Calculated properties

DFT-r2SCAN run on monoclinic RbFe2Pd2As2 (space group C2/m) finished: density = 6.60 g/cm³, cohesive energy = 3.76 eV/atom, states at Fermi level = 0.32 per eV per atom
r²SCAN+U run on tetragonal Mn3CrO4 (space group P-42m) finished: density = 4.63 g/cm³
DFT-PBEsol run on monoclinic K3Nb5O10 (space group C2) finished: density = 4.95 g/cm³, states at Fermi level = 0.32 per eV per atom
r²SCAN+U run on orthorhombic SrMnTc2O6 (space group Pmc2_1) finished: density = 6.21 g/cm³, energy above competing phases = 48 meV/atom
r²SCAN+rVV10 run on rhombohedral Sn5Ge2As2Te10 (space group R-3m) finished: density = 6.44 g/cm³, cohesive energy = 3.11 eV/atom, states at Fermi level = 0.05 per eV per atom
r²SCAN+rVV10 run on monoclinic CaPbBr4 (space group C2/m) finished: density = 4.65 g/cm³, energy above competing phases = 17 meV/atom, cohesive energy = 3.53 eV/atom
DFT-r2SCAN run on monoclinic Y2O3 (space group C2/m) finished: density = 5.45 g/cm³, energy above competing phases = 34 meV/atom, cohesive energy = 7.19 eV/atom [observed: density 5.41 g/cm³ (monoclinic, theoretical (X-ray) density); Y2O3 (cubic, Ia-3): cohesive energy 7.27 eV per atom (atomization enthalpy at 298 K, thermochemical cycle)]
r²SCAN+U run on Mn9O8Cl2 (space group R-3m) finished: density = 4.82 g/cm³, energy above competing phases = 51 meV/atom
DFT-r2SCAN run on MoFeP (space group Pnma), no spin finished: density = 8.50 g/cm³, cohesive energy = 5.01 eV/atom, states at Fermi level = 0.76 per eV per atom
r²SCAN+U run on HgMnTeO6 (space group P312) finished: density = 7.17 g/cm³, energy above competing phases = -42 meV/atom
r²SCAN+rVV10 run on tetragonal SrAu2O4 (space group I4_1/a) finished: density = 9.37 g/cm³, energy above competing phases = -218 meV/atom, cohesive energy = 4.28 eV/atom
DFT-r2SCAN run on cubic Tl3VO4 (space group P2_13) finished: density = 7.82 g/cm³, energy above competing phases = 31 meV/atom, cohesive energy = 4.42 eV/atom
r²SCAN+U run on K2CaCoF6 (space group P4/mmm) finished: density = 3.17 g/cm³, energy above competing phases = 32 meV/atom
DFT-r2SCAN run on tetragonal KFeCoP2 (space group I-4m2) finished: density = 3.99 g/cm³, energy above competing phases = 1 meV/atom, cohesive energy = 3.94 eV/atom, states at Fermi level = 0.22 per eV per atom
DFT-r2SCAN run on orthorhombic LiMn6Zn2Ge4 (space group Amm2) finished: density = 6.38 g/cm³, cohesive energy = 3.12 eV/atom, states at Fermi level = 0.312 per eV per atom
DFT-PBE run on trigonal LiB3N6 (space group P31m) finished: density = 1.55 g/cm³, energy above competing phases = 191 meV/atom, cohesive energy = 5.85 eV/atom